First-principles data

r²SCAN+rVV10 gives a surface W atom (bonded to 10 W, and to Cl and Mo of the adsorbate; 0.1 Å above the adsorbate-free surface's top heavy atom; one of 2 alike) beside reacted MoCl5 (split into Cl2Mo (on W) and 3 × Cl (on W)) on bare W(110) surface (coverage 0.88 per nm²) (remark: other products may be lower) a shortest bond length W-W of 2.67 Å, a longest bond length W-W of 3.22 Å, a bond length W-Cl (to the adsorbate) of 2.55 Å and a bond length W-Mo (to the adsorbate) of 2.95 Å.